We ran HSE06 on r2SCAN geometries on a Ga atom (neighbours O at 1.83, 1.85 and 1.92 Å; H at 1.61 Å; nearest metal In at 2.90 Å; 1.61 Å from the defect) at interstitial H (charge -1; as H on metal; nearest metals Ga at 1.6 Å, In at 2.2 Å, Zn at 3.5 Å, Zn at 3.8 Å and In at 4.0 Å) in low-density amorphous InGaZnO4 (4.75 g/cm³) (remark: such values missed their lab check; a learned potential made the glass; usually not the lowest form at this charge) and found that its ⁷¹Ga C_Q is 14.2 MHz and its asymmetry parameter of the nuclear quadrupole interaction is 0.74.